{"compound": "Ti2FeIr2CuGa2", "space_group": "I-4, no. 82", "method": "BLYP", "remark": "doubtful: it includes the strain energy of another functional's geometry", "energy relative to the P-4m2 order with 100% unlike pairs [meV/atom]": 35.20}
{"compound": "ZrTiPd2Si2", "space_group": "I-4, no. 82", "method": "WC", "remark": "doubtful: it includes the strain energy of another functional's geometry", "energy relative to the P-4m2 order with 100% unlike pairs [meV/atom]": 471.8}
{"compound": "Mn2IrCo2CuAl2", "space_group": "I222, no. 23", "method": "vdW-DF2", "remark": "doubtful: it includes the strain energy of another functional's geometry", "energy relative to the P-4m2 order with 100% unlike pairs [meV/atom]": -3.504}